First-principles data

A defect pair of a Ga monovacancy and an In substitutional on Ga in GaN (charge -1, spin 1, about Cs symmetry, nucleus: Ga with 4 N at 1.92 to 1.95 Å, 1.92 Å from the atom with the most spin, mean of 2 alike) was studied in PBEsol on HSE06 geometries, where its CQ(⁶⁹Ga) equals 11.4 MHz and its net unpaired spin inside the atomic Voronoi polyhedron equals -0.002 electrons.